## Ag14NiCo in Cmmm
mBEEF results
remark: doubtful: it includes the strain energy of another functional's geometry
formation energy from the elements: 0.11 eV/atom

## In3AuSr2 in Cm, Tl substituting for In (TlIn) (site 3 of 3), 1 in 12
PBEsol results
substitutional energy: 0.24 eV

## Fe2MnSi in Fm-3m, Nb substituting for Si (NbSi), 1 in 8
PBEsol results
density of states within about 0.4 eV of the Fermi energy: 0.849 states/eV per atom
electron spin polarization in an energy window around EF: 77.07 %
total spin magnetic moment of the cell: 24.91 Bohr magnetons
maximum local spin moment: 2.379 Bohr magnetons

## Hg3CdMgS5 in R3m, Br substituting for S (BrS) (next to 1 Cd and 3 Hg), 1 in 20
r2SCAN results
remark: doubtful
substitutional energy: 0.14 eV

## Pt5W in R32, (10-10) surface plane, 6.9 Å film
PET-MAD-S 1.6 (machine-learned potential) results
specific surface energy: 2.30 J/m^2

## Nb4VGe3 in I4/mcm, (100) surface, 10.0 Å film
r2SCAN results
density of states within about 0.2 eV of the Fermi energy: 0.772 states/eV per atom

## PtZrS3Se in P3m1
HSE06+D3 results
calculated largest energy gap near the Fermi level: 0.997 eV
calculated E_LUMO − E_HOMO: 0.997 eV

## Ni4RuCo5Rh2 in Cm
SevenNet-0 (machine-learned potential) results
formation energy from the elements: 0.05 eV/atom

## Ti3VMn4 in P4/mmm, neutral V-on-Ti antisite (site 1 of 2), 32-atom cell, from the pure elements
PET-OMat-S (machine-learned potential) results
formation energy E_f: -0.15 eV

## Fe2La3N3P2 in I4/mmm, (100) surface plane, 3.8 Å film
PBEsol results
calculated band-gap energy: 0.00 eV

## Ti3Rh2In3 in P-62m
mBEEF results
density of states within about 0.4 eV of the Fermi energy: 0.570 states/eV per atom

## HgPF6Br in P1, 2D sheet, 2 layers
r2SCAN+D3(BJ) results
calculated minimum direct band gap: 0.562 eV

## HgCdMg2Se4 in Cm, (010) surface plane, 4.3 Å film
LDA results
IP: 6.18 eV

## Pb2NaKBr6 in R3, neutral Pb-site vacancy (VPb) (site 2 of 2), 30-atom cell, from the pure elements
LDA results
remark: doubtful: it includes the strain energy of another functional's geometry
formation energy E_f: 3.84 eV

## FeLa3C3 in Cmcm, (001) surface plane, 13.6 Å film
HSE06 results
calculated band-gap energy: 0.00 eV

## ordered In0.2Al0.8N in Imm2, neutral In-site vacancy (VIn), 50-atom cell
HSE06 results
mean radial displacement of the defect's first coordination shell (positive outward): 0.083 Å
max. displacement of host atoms: 0.181 Å